First-principles data

Calculations on trigonal MgHgZnTe₃ (No. 156) with PBEsol yield an electron effective mass of 0.05 mₑ.

Calculations on rhombohedral LiInAg₆O₄ (No. 166) with LDA yield an electron effective mass of 0.33 mₑ.

With LDA, we obtain for 2H-SnS2 (P-3m1) an electron effective mass of 0.35 mₑ.

Calculations on K2AgSbCl6 (Fm-3m) with r2SCAN yield an electron effective mass of 0.36 mₑ.